First-principles data

diffusion of Te along the fcc Ag Σ5 (210)[001] symmetric tilt GB by r2SCAN meta-GGA (remark: this method missed its lab check) → vacancy-mediated migration barrier of substitutional Te on Ag sites along [1-20], as an Te–vacancy pair 0.58 eV, Em(Te_i) along [001], interstitial or interstitialcy 0.65 eV, Em(Te_i) along [1-20], interstitial or interstitialcy 0.64 eV